Calculated properties

Within r2SCAN+U, CrNpF6 [R-3] is found to have a volume of 15.1 Å^3/atom. V2NiGe [P4/mmm] was studied in r2SCAN + spin-orbit coupling, where its orbital magnetic moment of vanadium with spins along c equals -0.013 μ_B and its orbital magnetic moment of vanadium with spins along the a axis equals -0.009 μ_B.